Calculated properties

[ωB97M-V//r2SCAN+rVV10] α-cristobalite SiO2(101) with 4.9 single silanols per nm², reaction O-Mo(NMe2)3* + H2O → O-Mo(NMe2)2(OH)* + HNMe2 (co-reactant's ligand exchange; following O-H* + Mo(NMe2)4 → O-Mo(NMe2)3* + HNMe2; the grafted Mo is bonded to one O of the surface), 1.63 nm² cell (remark: not checked against measurements; a structure isn't fully relaxed): reaction energy at the most stable site found, from separated reactants to separated products = -0.39 eV, product-complex energy relative to the separated reactants (products adsorbed, not yet desorbed) = -0.78 eV, E_des of the gaseous product = 0.95 eV
[r2SCAN+rVV10//rev-vdW-DF2] reaction NO* → N* + O* on N-terminated ε-TaN(10-11) (remark: not checked against measurements): energy of reaction with all species adsorbed separately = -2.93 eV
[RPBE//rev-vdW-DF2] reaction Ru(acac)2(CO)2* → Ru(acac)2(CO)* + CO* on Ru(0001), acac: acetylacetonate (remark: this method puts whole depositions too far uphill): energy of reaction with all species adsorbed separately = -0.73 eV
[rev-vdW-DF2 on r2SCAN+rVV10 geometries] Si₃₂P₄O₇₄ model of phosphosilicate glass with one phosphorus atom per eight silicon atoms, reaction P-O + NH3 → P-NH2 + H-O of one molecule with one P-O bond, at a single typical bond 1.57 Å long, where the attacked phosphorus has 4 P–O bonds and the leaving oxygen has 1 O–P and 1 O–Si bonds 134° apart (remark: the same calculation in r2SCAN+rVV10 missed its lab check on reaction energies; the glass is a bond-switching model; other bonds change too): E(product) − E(empty glass) − E(free molecule) = 0.35 eV
[HSE06-D3(BJ)//r2SCAN+rVV10] amorphous Si3N4 with 4.3 NH2 and 4.3 NH per nm², etch step (*N)2Si(OH)2 + H2O(g) → (*N)Si(OH)3 + *NH (H2O breaking the Si-N back bond; once the site has reacted with 1 H2O), at the Si that starts bonded to O at 1.63, O at 1.66, N at 1.75 and N at 1.79 Å, whose 1.75 Å bond breaks, 1.16 nm² cell (remark: not checked against measurements; its edge-sharing tetrahedra may be unusually reactive; one patch of a glass that a learned potential made; one site of one small amorphous model; the surface is metastable, as it has a lower form): E(product) − E(separated reactants) = 0.11 eV
[RPBE//rev-vdW-DF2] reaction SiCH3* + H* → CH4* + Si* on Ru/Si-terminated CsCl-type RuSi(110) (remark: not checked against measurements): energy of reaction with all species adsorbed separately = 0.35 eV
[r2SCAN+rVV10] amorphous HfO₂ with 6.7 OH/nm², reaction PH3 → PH2* + H* (with the H going to the surface's O), supercell area of 1.19 nm² (remark: not checked against measurements; one patch of a glass that a learned potential made; other bonds change too): reaction energy from the separated reactants to the adsorbed products, with the surface annealed = -0.02 eV
[r2SCAN+rVV10] bare Cu(111), reaction SiH3(NiPr2) → SiH2(NiPr2)* + H* (SiH3(NiPr2) = (diisopropylamino)silane), 0.88 nm² cell (remark: not checked against measurements): reaction energy from the separated reactants to the adsorbed products, with the surface annealed = -1.70 eV
[r2SCAN+rVV10] Mo (110), bare, reaction MoOCl4 → MoOCl3* + Cl* at a full inhibitor layer of bis(dimethylamino)dimethylsilane (bound by SiMe2(NMe2)2 → SiC6H17N2* + ½ H2; 2.0 per nm²), supercell area of 1.54 nm² (remark: not checked against measurements; a product has no bond to the surface, and might desorb; the inhibitors move aside, over an unknown barrier): reaction energy from the separated reactants to the adsorbed products = -3.39 eV
[r2SCAN+rVV10//rev-vdW-DF2] bond scission of adsorbed Al(CH₃O)(CH₃)₂ that gives Al(CH₃)₂* and CH₃O* on the Al-terminated (110) surface of Al₃Ta (remark: this method puts whole depositions too far uphill): energy of reaction with all species adsorbed separately = 0.70 eV
[HSE06-D3(BJ)//r2SCAN+rVV10] Si(100)-(2×1) with two H per dimer, one on each dimer atom, reaction RuO4 → RuO3* + O* (with further changes of bonds, opening one of the surface's Si-Si bonds, with one of its O inserted into a bond of the surface), supercell area of 1.18 nm² (remark: not checked against measurements; other bonds change too; the path was followed in a higher electronic state): reaction energy from the separated reactants to the adsorbed products = -5.68 eV
[RPBE//rev-vdW-DF2] H dissociation step SiHN(C(CH₃)(NCH(CH₃)₂))(CH(CH₃)₂)(ad) → SiN(C(CH₃)(NCH(CH₃)₂))(CH(CH₃)₂)(ad) + H(ad) on the Co/Si-terminated CoSi₂(110) slab (remark: not checked against measurements): energy of reaction with all species adsorbed separately = -1.01 eV
[RPBE//rev-vdW-DF2] AlH(CH₃)₂* dissociation to AlH(CH₃)* and CH₃* on Al–Ni-terminated NiAl(110) with an adlayer of 12.8 Al atoms nm⁻², A = 0.94 nm² (remark: this method puts whole depositions too far uphill; an adsorbed state may be short-lived; the surface itself rearranges): energy of reaction with all species adsorbed separately = -0.20 eV
[rev-vdW-DF2] scission of chemisorbed Nb(CH₂) into adsorbed Nb and adsorbed CH₂ on Si-terminated NbSi₂(10-12) (remark: this method puts whole depositions too far uphill; the surface itself rearranges): energy of reaction with all species adsorbed separately = -0.01 eV
[HSE06-D3(BJ)//r2SCAN+rVV10] otherwise H-terminated 4H-SiC(0001), reaction NH2* → NH* + H* (decomposition of an adsorbed fragment; the group's H moves to a surface Si atom that is two bonds from its site) at two neighbouring top atoms (Si-NH2 and bare Si), surface supercell of 0.98 nm² (remark: not checked against measurements): reaction energy = 1.07 eV
[RPBE//rev-vdW-DF2] the reaction CCHCHCC* → CCHCHC* + C* on Rh(211) (remark: not checked against measurements): energy of reaction with all species adsorbed separately = -0.21 eV
[optB88-vdW//rev-vdW-DF2] surface reaction RhI₂* → RhI* + I* on the Si-terminated MnP-type RhSi(011) surface (axes b < a < c) (remark: this method puts whole depositions too far uphill): energy of reaction with all species adsorbed separately = 0.28 eV
[RPBE//rev-vdW-DF2] the reaction Ti(CH3CH(CH3)O)2(NH2)* → Ti(CH3CH(CH3)OH)(CH3CH(CH3)O)(NH)* on N/Ti-terminated TiN(100) (remark: this method puts whole depositions too far uphill): energy of reaction with all species adsorbed separately = 1.44 eV
[HSE06-D3(BJ)//r2SCAN+rVV10] amorphous Al2O3 with 7.2 OH per nm², reaction Mo(CO)6 → Mo(CO)5* + CO at a full inhibitor layer of benzenethiol (bound by PhSH + OH* → C6H5S* + H2O; 2.7 per nm²), 1.11 nm² cell (remark: not checked against measurements; one patch of a glass that a learned potential made; the slab has a lower form): reaction energy from the separated reactants to the adsorbed products = 1.43 eV, reaction energy from the separated reactants to the separated products = 1.10 eV
[rev-vdW-DF2] dissociation of SiHOC(CF₃)(CHC(CF₃)(O))* into hfac* and SiH* on the Ir(111) surface, hfac: hexafluoroacetylacetonate (remark: not checked against measurements): energy of reaction with all species adsorbed separately = 0.31 eV
[r2SCAN+rVV10//rev-vdW-DF2] step in which adsorbed IrHF₅ and adsorbed H react to give adsorbed IrF₅ and adsorbed H₂ on Al/Ir-terminated IrAl(110) (remark: this method puts whole depositions too far uphill): energy of reaction with all species adsorbed separately = 0.44 eV
[rev-vdW-DF2] reaction W((CH3)3CN)2(N(CH3)2)* → W((CH3)3CN)(N(CH3)2)* + (CH3)3CN* on W(110) (remark: this method puts whole depositions too far uphill): energy of reaction with all species adsorbed separately = -1.21 eV
[r2SCAN+rVV10//rev-vdW-DF2] bond scission in Mo(NH₃)F₄* to give MoF₄* and NH₃* on a β-Mo₂N(001) slab terminated by Mo and N atoms (remark: this method puts whole depositions too far uphill; may include the slab's own magnetism; the program warned about an electronic state): energy of reaction with all species adsorbed separately = 0.00 eV
[rev-vdW-DF2] the reaction CNH2* → CNH* + H* on Al-terminated Al3Ti(110) (remark: not checked against measurements): energy of reaction with all species adsorbed separately = 0.14 eV